crystal & system & theory & remark & result \\
\hline
the reaction Ru(Cp)* → Ru(cyclo[CCHCHCHCH])* + H* on Ru(0001) precovered with 3.9 CN per nm² & 1.02 nm² cell & harmonic transition-state theory on rev-vdW-DF2 & this method missed its lab check on clean surfaces' barriers & log10 of the forward rate constant in s⁻¹ (200 °C) 4.7; log10 of the forward rate constant in s⁻¹ (300 °C) 6.2; log10 of the forward rate constant in s⁻¹ (400 °C) 7.2; log10 of the backward rate constant in s⁻¹ (300 °C, per site at unit coverages) 7.2 \\
hydroxylated α-Al2O3(0001), with 15.3 bridging OH per nm², after adsorbing 5.8 HCl per nm² & 1.37 nm² cell & r²SCAN+rVV10 & from a provisional projection & mean ICOHP of the intact back bonds to Al before the modification (surface O bonded to 1 H of the added atoms) -5.12 eV; mean ICOHP of the intact back bonds to Al after the modification (surface O bonded to 1 H of the added atoms) -3.82 eV \\
adsorbate-free Mo(110) surface & ordered monolayer of the phosphonic acid C8H19O3P (R-PO(OH)2 → RPO3H* + ½ H2, R = octyl), 4.09 molecules per nm², 2 per cell & BEEF-vdW on rev-vdW-DF2 geometries & this kind of calculation missed its lab check; such changes were mostly too negative & change in work function on coating -2.27 eV \\
O vacancy near the Al$_2$O$_3$/4H-SiC(0001) interface & 0.8 Å into the amorphous Al2O3 from interface 1, the Si face, (0001), of 4H-SiC against Al2O3, total charge +1, reaction: H in the O vacancy → the vacancy + H on a nearby anion & r²SCAN + transition-state theory with a kT/h prefactor & one path at one site in one model; not checked against measurements & log10 of the zero-point-corrected forward rate per second (at 125 °C) -19.0; log10 of the zero-point-corrected forward rate per second (at 400 °C) -5.7 \\
H-adsorbed Si(100) (θ = 10.2 H/nm², clean starting surface: p(2×2), buckled dimers) & 1.18 nm² cell & r²SCAN+rVV10 & a rebuilt layer, which a real surface needn't reach; this method missed its lab check on level shifts & shift of the vacuum level from the unmodified surface (against the potential deep in the slab) -0.39 eV \\
GaN (gallium nitride) & migration of the Ag interstitial, path: the lowest for long-range travel within one plane, charge +1 & r²SCAN & not checked against measurements & migration barrier 0.31 eV \\
SrHfO$_3$ perovskite & (001) film at -3% biaxial strain, space group I4/mcm & PBEsol & not checked against measurements; its symmetry isn't settled & lowest zone-center optical phonon (20-atom cell, no LO-TO splitting) 23 cm-1; highest zone-center optical phonon (20-atom cell, no LO-TO splitting) 851 cm-1 \\
bare, unpassivated (001) surface of the C54 polymorph of TiSi$_2$ & surface Ti atom (bonded to 8 Si, and to I of the adsorbate; 0.1 Å above the adsorbate-free surface's top heavy atom; one of 2 alike) beside intact adsorbed HfI4, coverage 0.64 per nm² & r²SCAN+rVV10 & the thin slab distorts; the surface is metastable, as it has a lower form & shortest bond length Ti-Si 2.59 Å; longest bond length Ti-Si 2.86 Å; bond length Ti-I (to the adsorbate) 2.94 Å \\
gas-phase ion-pair formation e⁻ + AlMe(NEtMe) → AlMe⁺ + NEtMe⁻ + e⁻ & - & CCSD(T)//ωB97X-D3(BJ) & not checked against measurements & thermochemical threshold energy at 0 K 9.60 eV \\
Pca2₁ HfO$_2$ with La on 3.12% and Ta on 3.12% of the cation sites & stress-free, one quasi-random Hf30LaTaO64 cell, single domain, axis 1 the long one and 3 along the polarization as counted from fluorite & r²SCAN+rVV10 & not checked against measurements & piezoelectric constant e33 -1.51 C/m²; piezoelectric constant e31 -1.77 C/m²; piezoelectric constant e32 -1.47 C/m²; piezoelectric constant e15 -0.25 C/m²; piezoelectric constant e24 0.67 C/m² \\
Co adatom on free-standing 1T-phase PtSe$_2$ monolayer with a single Pt monovacancy & where it lands from above, in a periodic sheet of 47 atoms & r²SCAN+rVV10 & the spin state depends on the k-mesh & highest filled level relative to the vacuum (on the atom's side) -4.89 eV; lowest empty level relative to the vacuum (on the atom's side) -4.53 eV \\
isolated system of one neutral titanium atom and one neutral nickel atom & lowest electronic state found, relative to the separate atoms & scalar-relativistic ωB97M-V & not checked against measurements & interaction energy (0.5 Å apart) 1086.5 eV; interaction energy (0.6 Å apart) 551.5 eV; interaction energy (0.7 Å apart) 299.2 eV; interaction energy (0.8 Å apart) 172.6 eV; interaction energy (0.9 Å apart) 102.9 eV; interaction energy (1 Å apart) 61.31 eV \\
Ge (Fd-3m) doped with 1.56 at.% substitutional Sn (6.8×10²⁰ cm⁻³) & periodic array of neutral dopants, at the undoped r2SCAN lattice, no spin-orbit coupling, conduction band edge taken at L & TASK on r²SCAN geometries & not checked against measurements & shift of the valence band edge on doping (aligned at the host's cores) 0.023 eV; spectral weight kept by the valence band edge 99 %; share of the valence band edge on Sn 2.4 %; shift of the conduction band edge on doping (aligned at the host's cores) 0.018 eV; spectral weight kept by the conduction band edge 99 %; share of the conduction band edge on Sn 1.0 % \\
gas-phase reaction Ga(NMe2)2(OiPr) → Ga(NMe2)2 + OiPr & - & ωB97M(2)//PBE0-D3(BJ) & not checked against measurements & bond dissociation enthalpy at 298 K 389.3 kJ/mol \\
wurtzite AlN doped with Sc (16.7% of all cation sites), with the dopants restricted to alternating c-planes & stress-free, Al40Sc8N48 cell & PBEsol & - & lattice constant a 3.184 Å; lattice constant c 5.015 Å \\
amorphous multicomponent oxide with In, Ga and Zn cations in a mole ratio of 3:1:1 & Ga atom (bonded to 4 O at 1.85 to 1.89 Å), defect-free, quenched sample 4 & LAK on r²SCAN geometries & such values missed their lab check; a learned potential made the glass & quadrupole coupling C_Q of ⁷¹Ga 27.7 MHz \\